Calculated properties

DFT-r2SCAN predicts that chalcopyrite BeSiAs₂ (I-42d) has a density of 4.09 g/cm³, an energy above competing phases of -116 meV/atom and a cohesive energy of 3.84 eV/atom.

r²SCAN+rVV10 gives Sr₂OTe (P4/nmm) a density of 4.94 g/cm³, an energy above competing phases of 1 meV/atom and a cohesive energy of 4.85 eV/atom.

DFT-r2SCAN gives Mn16Rh15HgSi16 (Cm) a density of 7.54 g/cm³, an energy above competing phases of 39 meV/atom, a cohesive energy of 5.00 eV/atom and a states at Fermi level of 0.31 per eV per atom.

DFT-r2SCAN predicts that NbMn₂ Laves phase has a density of 7.65 g/cm³, an energy above competing phases of -38 meV/atom, a cohesive energy of 4.35 eV/atom and a states at Fermi level of 0.78 per eV per atom.

DFT-r2SCAN predicts that rock-salt NdTe has a density of 7.02 g/cm³ and a states at Fermi level of 0.561 per eV per atom. As measured, NdTe (Fm-3m) has a density of 7.4 g/cm³ (cubic, theoretical density).

DFT-r2SCAN predicts that Y₅ScN₆ (C2/m) has a density of 5.62 g/cm³, an energy above competing phases of 35 meV/atom and a cohesive energy of 6.41 eV/atom.

r²SCAN+rVV10 gives Th₂Au (I4/mcm) a density of 13.31 g/cm³, an energy above competing phases of -13 meV/atom, a cohesive energy of 5.95 eV/atom and a states at Fermi level of 1.13 per eV per atom.

r²SCAN+rVV10 gives Cu4TiTe4 (I-42m) a density of 6.42 g/cm³, an energy above competing phases of 16 meV/atom and a cohesive energy of 3.82 eV/atom.